Computed values

At the DD-PBE0 on HSE06 geometries level, La substituting for Al neighboring Hf substituting for Al in sapphire (Al2O3) (charge +2, spin 1/2, about C1 symmetry, nucleus: Hf with 6 O at 1.99 to 2.08 Å, part of the defect, 5.39 Å from the atom with the most spin) (remark: the isotropic part lacks core polarization) shows an isotropic component of the ¹⁷⁷Hf hyperfine tensor of -0.22 MHz and a dipolar ¹⁷⁷Hf hyperfine coupling constant T (A∥ = a_iso + 2T) of 0.02 MHz. According to r2SCAN+rVV10, the band of the C-H stretch of CH3 bonded to N (the lower in wavenumber of 2 such; one mode per cell) at the reacting site after the step SiMe3(NMe2) → SiMe3* + NMe2* on bare p(2x2) Ge(100) slab with buckled Ge–Ge dimers (cell area 1.3 nm²) (remark: not checked against measurements; the product may have lower forms) has an IR intensity per cell from the dynamic dipole normal to the surface of 0.0 km/mol. At the harmonic transition-state theory on RPBE//rev-vdW-DF2 level, the reaction SiH3CH3* → CH3* + SiH3* on Si-terminated MnP-type RhSi(011) (axes b < a < c) precovered with 20.2 Rh per nm² (1.58 nm² cell) (remark: the path may rise further; only an estimate, as no saddle converged; further bonds break past the saddle) shows a log10 of the reverse rate constant in s⁻¹ at 300 °C, per site at unit coverages of -0.9 and a log10 of the reaction probability per gas-surface collision at 300 °C of 0.0. At the r2SCAN on r2SCAN+rVV10 geometries level, a surface O atom (bonded to Si, and to Mn of the adsorbate; 0.3 Å below the adsorbate-free surface's top heavy atom) beside the adsorbed product of the step O-Mn(EtCp)* + H2S → O-Mn(SH)* + EtCpH (earlier: Mn(EtCp)2 binds at O-H and loses EtCp as EtCpH) on hydroxylated α-cristobalite SiO2(101) (single silanols, 4.9 OH/nm²) (at a coverage of 0.61/nm²) (remark: the product may have lower forms) shows a Q_Bader of O (ground state) of -1.52 e and a Bader charge on core-ionised O, counting the hole's positive charge of -0.85 e. According to r2SCAN+rVV10 on rev-vdW-DF2 geometries, an ordered monolayer of the aminosilane C16H37NSi (O-H* + R-SiMe2(NMe2) → O-SiMe2R* + HNMe2, R = dodecyl) on OH-terminated 4H-SiC(0001), one OH per outermost Si atom (remark: this kind of calculation missed its lab check; on the hexagonally stacked one of this polytype's two terraces; at one density or more, the reference surface relaxed to a lower form) has a SAM packing density with the lowest energy per adsorbate (2.04 vs 2.44 vs 3.05) of 2.04 molecules/nm². According to HSE06 on r2SCAN geometries, a Zn atom (bonded to 5 O; 2.60 Å from the defect) at interstitial H (charge +1; as a hydroxyl; nearest metals Zn at 2.5 Å, Ga at 2.5 Å, Zn at 2.5 Å, Zn at 2.6 Å and Ga at 2.8 Å) in amorphous gallium zinc oxide with an atomic Ga:Zn ratio of 1:1 (remark: such values missed their lab check; a learned potential made the glass; includes a lasting rearrangement of the glass; the sign means little, as η is near 1) has a ⁶⁷Zn quadrupolar coupling constant C_Q of 19.5 MHz. At the optB88-vdW//rev-vdW-DF2 level, CCHCHCHC(ads) → CHCHC(ads) + CHC(ads) on Al/Cu-terminated θ CuAl2(101) (remark: not checked against measurements) shows a surface reaction energy ΔE, each adsorbate in its own cell of 0.49 eV. At the TASK on r2SCAN geometries level, F-43m AlP with [Ge_P] = 1.5×10²¹ cm⁻³ (6.25% of P sites) (without spin-orbit coupling, periodic arrangement of neutral dopant atoms, undoped bulk r2SCAN cell dimensions) (remark: not checked against measurements; its carriers are neither clearly free nor bound) shows a CBM shift upon doping, with host-core alignment of 0.073 eV, a CBM spectral weight of 99 % and a germanium character of the conduction band edge of 2.5 %.